Calculated properties

monoclinic HfO₂(1̄11) hydroxylated to 2.3 bridged and 2.3 terminal OH groups/nm², F atom (bonded to Mo, and to Hf of the surface; one of 3 alike) of intact adsorbed MoF6, surface coverage 0.76 nm⁻² by r2SCAN on r2SCAN+rVV10 geometries (remark: partly dissociated, with a bond stretched by over 18%) => initial-state Bader charge of F (no core hole) -0.68 e, Bader atomic charge q(F) in the core-hole final state, hole charge counted 0.00 e, Bader electrons gained by the adsorbate upon core-hole creation (overestimates the charge transfer) 0.29, spread of the F 1s initial-state shifts across like atoms (highest minus lowest) 0.33 eV
a-InGaZnO₄ (6.9 OH/nm²), F atom (in ClF; bonded to Cl; accepting an H bond from O) of reacted ClF3 (split into ClF2O (with O from the slab, on In) and F (on In)), surface coverage 0.86 nm⁻² by r2SCAN on r2SCAN+rVV10 geometries (remark: one small patch, and a learned potential made the glass; the surface is metastable, as it has a lower form; other products may be lower; less sure, as electrons probably drifted into a level that the hole pulls down) => Bader atomic charge q(F) in the core-hole final state, hole charge counted 0.06 e, Bader electrons gained by the adsorbate upon core-hole creation (overestimates the charge transfer) 0.34
4H-silicon carbide, boron-fluorine pair (B_Si–F_C), 4H polytype, charge +2, on the Si site with 4 C at 1.88 to 1.89 Å and the C site with 4 Si at 1.88 to 1.90 Å, atom: F with 3 Si at 1.93 to 2.33 Å, part of the defect by r2SCAN meta-GGA => ground-state partial charge on fluorine from Bader analysis -0.93 e
NbAl₃ (niobium trialuminide) (I4/mmm, no. 139), interstitial fluorine diffusion, at the highest-energy saddle point for 3D diffusion, F coordinated by 1 Al by r2SCAN meta-GGA => partial charge on fluorine from Bader analysis -1.02 e, Bader atomic volume of fluorine 9.2 Å^3